{"formula": "LiMgF3", "sg": "Imm2", "xc": "r2SCAN meta-GGA", "net spin moment [μB per atom]": 0.00}
{"formula": "vacancy-ordered double perovskite Rb2TeI6", "sg": "P4/mnc", "xc": "DFT (PBE)", "net spin moment [μB per atom]": 0.00}
{"formula": "AlBO3", "sg": "Pna2_1", "xc": "HSE06 hybrid DFT", "net spin moment [μB per atom]": 0.00}
{"formula": "Ba2MgAs2", "sg": "Ibam", "xc": "DFT (PBE)", "net spin moment [μB per atom]": 0.00}